- HfZrSe2Te2 (space group No. 6), two-dimensional (2D) nanosheet, 2 layers: rev-vdW-DF2 average DOS within approximately ±0.2 eV of the Fermi level 0.203 states/eV per atom
- HfPtSi (space group No. 62), (010) face, 7.7 Å film: DFT-PBE work function φ 4.53 eV
- Sb2S3 (space group P-3m1), sheet, 1 layer: rev-vdW-DF2 calculated energy gap 0.75 eV [measured: bulk Sb2S3 (antimonite, Pnma): band gap = 1.7 eV]
- cubic barium yttrium tantalate, (110) face, 11.9 Å film: revPBE ionisation energy 5.01 eV
- Co6Pd (space group No. 12), (100) face, 11.8 Å film: DFT-PBEsol calculated energy gap 0.00 eV
- CoNi2Al3 (space group No. 164): optB88-vdW average DOS within approximately ±0.4 eV of the Fermi level 0.576 states/eV per atom
- Ca2AgZn (space group No. 38), (010) face, 8.1 Å film: DFT-PBEsol surface energy γ 0.75 J/m2
- ilmenite-type lithium niobate (space group No. 148): CHGNet 0.3.0 (machine-learned potential) C44 6.18 GPa, ν (Hill average) 0.380, isotropic aggregate V_P 4.587 km/s, v_t (polycrystal) 2.015 km/s, Debye temperature from elastic constants 298.5 K [measured: LiNbO3 (R3c): Poisson's ratio = 0.25, longitudinal speed of sound = 6.6 km/s (single crystal), transverse speed of sound = 3600 m/s (single crystal, quasi-shear wave, about 5 deg from Z axis in Y-Z plane), Debye temperature = 569.2 K (293 K, from elastic constants, Hill average from single-crystal elastic constants, resonance)]
- CSi5 (space group No. 156), neutral Si monovacancy (V_Si) (site 2 of 5), 24-atom cell, Si-rich: rev-vdW-DF2 E_form 2.38 eV
- ordered In0.75Ga0.25P (space group No. 215): AM05 alloy formation enthalpy from the F-43m parent compounds GaP and InP 16.75 meV atom⁻¹
- PtSi2C2Sn (space group Imm2), (010) surface, 8.1 Å film: DFT-PBE average DOS within approximately ±0.2 eV of the Fermi level 0.203 states/eV per atom
- GeSi5N8 (space group R-3m), C substituting for N (next to 4 Si), 12.5% C: DFT-PBE a-axis length 5.581 Å, lattice parameter c 13.99 Å, mean distance between the dopant and its 4 nearest neighbours 1.944 Å, ΔV/V (per-atom volumes) 2.162 %
- ordered WS1.5Se0.5 (space group No. 156), vanadium substitutional on W (site 2 of 4), 25% V: DFT (LDA) (remark: doubtful: the moment doesn't fit the electron count, so bands are partly filled on this k-mesh) total spin magnetic moment of the cell 0.531 Bohr magnetons, maximum local spin moment 0.449 Bohr magnetons
- SnSi3CGe3 (space group No. 8): PET-MAD-S 1.6 (machine-learned potential) lowest optical phonon frequency at Γ (imaginary shown as negative) 85.27 1/cm
- Th2Al (space group No. 140), (101) face, 11.2 Å film: r²SCAN+SOC (remark: doubtful: it includes the strain energy of another functional's geometry) surface energy γ 1.34 J/m2
- Ag3In (space group C2/m): DFT-PBE a-axis length 12.63 Å, lattice constant b 3.143 Å, lattice parameter c 10.04 Å, mass per unit volume 9.367 g/cm^3, mean nearest-neighbor separation 2.911 Å, angle between the a and c axes of the conventional cell 128.7 deg
- Ga (space group Cmce), (010) surface, 7.7 Å film: DFT-PBE mean nearest-neighbor separation 2.679 Å, separation of the film's two opposite outermost atomic planes 5.625 Å, minimum distance between any two atoms 2.609 Å
- Nb2SnWS4Se4 (space group No. 25): PBE+D3(BJ) heat of formation -0.66 eV atom⁻¹
- zinc metagermanate ilmenite, (11-20) face, 5.0 Å film: DFT-PBE mean nearest-neighbor separation 1.880 Å, separation of the film's two opposite outermost atomic planes 4.287 Å, minimum distance between any two atoms 1.815 Å
- silver chloride (AgCl) (space group No. 186), (10-10) face, 3.6 Å film: DFT-PBEsol calculated energy gap 1.81 eV [measured: bulk AgCl (Fm-3m): band gap = 3.28 eV]
- fluorite-type chromium dihydride, Sn substitutional on Cr (Sn_Cr), 1 in 8: PET-OMat-S (machine-learned potential) (remark: not the ground state) substitution energy E_sub 2.77 eV
- orthorhombic barium iodide (space group No. 62), (001) face, 16.3 Å film: rSCAN ionisation energy 6.27 eV
- Co2NiSi6 (space group No. 139), (100) face, 7.6 Å film: DFT-PBE mean nearest-neighbor separation 2.315 Å, separation of the film's two opposite outermost atomic planes 6.059 Å, minimum distance between any two atoms 2.264 Å
- SrZrGaSb (space group No. 38): DFT-PBE volume per atom 27.6 Å^3/atom
- ScSb3STe5, two-dimensional (2D) nanosheet: DFT-HSE06 (remark: doubtful) electron affinity 3.89 eV
- ordered Hf0.5Ti0.5Se2 (space group No. 11): DFT-HSE06 calculated direct gap E_g,dir 1.151 eV
- ordered PtGe0.5Si0.5, film, in (001) orientation,, about 11 Å thick (on the ordered crystal's own axes), with Sn for the outermost Si: DFT-PBEsol mean nearest-neighbor separation 2.464 Å, z_max − z_min of the atomic positions 9.999 Å, nearest-neighbour separation between a substitutional atom and the host film 2.729 Å
- Si3C (space group No. 156), neutral Si monovacancy (V_Si) (site 8 of 9), 36-atom cell, C-rich: PET-MAD-S 1.6 (machine-learned potential) E_form -0.04 eV
- TiSnSe4 (space group P3m1): DFT-HSE06 calculated maximum bandgap in the neighbourhood of the Fermi energy 0.739 eV, calculated ε(lowest unoccupied) − ε(highest occupied) 0.739 eV
- Ge5Si2C (space group P3m1): DFT-PBEsol (remark: doubtful) average DOS within approximately ±0.2 eV of the Fermi level 0.089 states/eV per atom
- ordered CdSe0.625Te0.375 (space group No. 8), neutral Cd monovacancy (V_Cd) (site 7 of 8), 32-atom cell, from the pure elements: DFT-PBE (remark: doubtful: it includes the strain energy of another functional's geometry) E_form 2.47 eV
- Nb3N5 (space group Cmcm): MACE-MPA-0 (machine-learned potential) volume per atom 13.2 Å^3/atom